First-principles data

## Ta(NH2)Br2 adsorbed on N-terminated ε-TaN(10-11)
rev-vdW-DF2 results
net Bader charge on the adsorbate: -0.23 e
work function change on adsorption (one adsorbate per 1.12 nm²): -0.27 eV
highest harmonic wavenumber of the adsorbate: 3412 cm-1

## RuCp2 adsorbed on TiN(111), with a full layer of O in the places of the next N, and H on one O in three, coverage 1.08 per nm², intact
r2SCAN+rVV10 results
remark: an idealized termination
net Bader charge on the adsorbate: 0.04 e
work function change on adsorption: -0.08 eV

## Sn(NMe2)4 adsorbed on hydroxylated bixbyite Y2O3(111), with 3.1 bridging OH per nm², coverage 0.52 per nm², intact
r2SCAN+rVV10 results
net Bader charge on the adsorbate: -0.17 e
vacuum level shift on adsorption: 0.13 eV

## SiH₂Cl₂ on unpassivated, bare Cu(111), coverage 1.14 per nm², intact
r2SCAN+rVV10 results
net Bader charge on the adsorbate: -0.22 e
work function change on adsorption: 0.07 eV

## Mo((CH3)3CN)2(HN(CH3)2)(NH) adsorbed on Mo/N-terminated β-Mo2N(001)
rev-vdW-DF2 results
net Bader charge on the adsorbate: -1.19 e
work function change on adsorption (one adsorbate per 1.62 nm²): -1.28 eV
highest harmonic wavenumber of the adsorbate: 3376 cm-1

## HCOOH* on Ru(0001) with C5H5 preadsorbed at 1.9 nm⁻², 1.59 nm² cell
rev-vdW-DF2 results
net Bader charge on the adsorbate: -0.14 e
work function change on adsorption: -0.20 eV
highest harmonic wavenumber of the adsorbate: 2971 cm-1

## ZrCl₄ on the unpassivated (101̄0) face of wurtzite ZnO, coverage 0.75 per nm², intact
r2SCAN+rVV10 results
net Bader charge on the adsorbate: -0.07 e
vacuum level shift on adsorption: 0.39 eV

## NiI adsorbed on Ni(111)
rev-vdW-DF2 results
net Bader charge on the adsorbate: -0.04 e
work function change on adsorption (one adsorbate per 0.85 nm²): -0.54 eV
highest harmonic wavenumber of the adsorbate: 205 cm-1

## IrI₂ on the silicon-terminated IrSi(011) surface, Miller index referred to axes b < a < c
rev-vdW-DF2 results
net Bader charge on the adsorbate: -1.00 e
work function change on adsorption (one adsorbate per 1.57 nm²): 0.15 eV
highest harmonic wavenumber of the adsorbate: 189 cm-1

## MoO₂Cl₂ adsorbed on fluorinated anatase TiO₂(101), with 5.2 terminal F and 5.2 bridging F per nm², coverage 0.86 per nm², intact
r2SCAN+rVV10 results
remark: at best metastable, as a reacted form is lower in r2SCAN+rVV10
net Bader charge on the adsorbate: 0.03 e
vacuum level shift on adsorption: 0.01 eV

## WCp2H2 adsorbed on hydroxylated α-Al2O3(0001), with 15.3 bridging OH per nm², coverage 0.73 per nm², intact
r2SCAN+rVV10 results
net Bader charge on the adsorbate: 0.04 e
vacuum level shift on adsorption: -0.21 eV

## AlMe2(OiPr) adsorbed on bare CoSi2(111), ending in a Si-Co-Si trilayer, coverage 0.91 per nm², intact
r2SCAN+rVV10 results
remark: at best metastable, as a reacted form is lower in r2SCAN+rVV10
net Bader charge on the adsorbate: -0.12 e
work function change on adsorption: -0.66 eV

## Ti adatom on Al-terminated Al₃Ti(110)
rev-vdW-DF2 results
net Bader charge on the adsorbate: 0.53 e
work function change on adsorption (one adsorbate per 1.4 nm²): -0.21 eV
highest harmonic wavenumber of the adsorbate: 187 cm-1

## NO/H/Si₀.₅Ge₀.₅(100)-(2×1) with 1 ML H, i.e. one H per surface dimer atom, coverage 0.82 per nm², intact
r2SCAN+rVV10 results
remark: one random arrangement of the alloy; at best metastable, as a reacted form is lower in r2SCAN+rVV10
net Bader charge on the adsorbate: -0.11 e
vacuum level shift on adsorption: 0.07 eV
magnitude of the adsorbate's Hirshfeld spin moment: 0.95 μB

## Mo(321) with adsorbed SiHF
rev-vdW-DF2 results
net Bader charge on the adsorbate: -0.56 e
work function change on adsorption (one adsorbate per 1.11 nm²): 0.35 eV
highest harmonic wavenumber of the adsorbate: 1481 cm-1

## β-Si₃N₄(0001) with 6.0 F and 6.0 NH per nm² and adsorbed WCl₅, coverage 0.67 per nm², intact
r2SCAN+rVV10 results
net Bader charge on the adsorbate: 0.01 e
vacuum level shift on adsorption: 0.28 eV
magnitude of the adsorbate's Hirshfeld spin moment: 0.98 μB